Computed values

According to HSE, an Au8Ag(110) slab in No. 139 (d_slab = 12.2 Å) (remark: doubtful: it includes the strain energy of another functional's geometry) has a surface energy of 0.95 J/m2.